Simulation summary

According to r2SCAN+rVV10, an α-In2Se3-type monolayer of Al2Se3 (uniform polarization reversal at fixed lattice, at the transition state) (remark: not checked against measurements) has a shortest Al–Se bond length for 6-coordinate Al of 2.42 Å and a longest Al-Se distance for 6-coordinate Al of 3.23 Å.